At the PBE level, the ThCr2Si2-type BaCo₂As₂(101) surface (3.8-Å-thick slab) shows a specific surface energy of 0.85 J m-2. According to PBEsol, MgZn₃F₈ in Immm, No. 71 has a speed of sound (shear waves, polycrystal) of 2.942 km/s and a Debye temperature derived from elastic moduli of 436.2 K. At the revPBE level, the (100) surface of Li2CaSiO4 in I-42m (12.6 Å film) shows an electron affinity of 2.65 eV. According to r²SCAN+D3(BJ), V_{Nb}⁰ (site 4 of 4) in Nb₆BC₃ in C2, No. 5 (30-atom supercell, referenced to the pure elements) has a defect formation enthalpy ΔH_f of 3.44 eV. At the MACE-MPA-0+D3(BJ) (machine-learned potential) level, SnSiO₄ in Cmmm, No. 65 shows a mean atomic volume of 10.1 Å³ per atom. At the SevenNet-0 (machine-learned potential) level, TiRu₃O₈ in Immm, No. 71 shows a mean atomic volume of 10.8 Å³ per atom. According to GFN1-xTB (tight binding), NbWSe₄ in P6̄m2, No. 187 has a DOS near E_F (about ±0.4 eV) of 0.547 states/eV per atom. According to PBE, zinc metagermanate in C2/m, No. 12 has a mean nearest-neighbour (NN) distance of germanium for a coordination number of 6 of 1.959 Å. According to PBE, lithium indium ditelluride in P3m1, No. 156 has a cell parameter a of 4.572 Å and a c-axis lattice parameter of 7.472 Å. At the LDA level, InGaSSe in P6₃mc, No. 186 (remark: without LO-TO splitting) shows a highest Γ-point phonon frequency of 304 1/cm. At the PBEsol level, the (11-20) surface of theta-TaN in P-6m2 (5.8 Å film) shows an average nearest-neighbor distance of 2.101 Å, a slab thickness between the outermost nuclei of 4.178 Å and a shortest interatomic distance d_min of 2.044 Å. According to r²SCAN+SOC, the TiTaSi₄(010) surface in Amm2, No. 38 (7.1-Å-thick slab) has a DOS near E_F (about ±0.2 eV) of 0.406 states/eV per atom.